Calculated properties

## La3 Nb1 O7 (space group Pnma), (100) biaxial strain, ε_∥ = +2.4%, ε_⊥ = 0
r²SCAN+SOC results
theoretical smallest direct gap: 3.512 eV

## ordered Sr5N2Se0.5S1.5 (space group P1)
HSE03 results
theoretical smallest direct gap: 1.534 eV
hole mass (harmonic mean over directions): 2.038 m_e

## Cd1 Cs1 La1 Se3 (space group Cmcm), same cell size and shape as CsLaCdTe3
DFT-HSE06 results
theoretical smallest direct gap: 2.787 eV

## ordered Al0.5Ga0.5P0.5Sb0.5 (space group Pm)
MS-B86bl results
theoretical smallest direct gap: 0.243 eV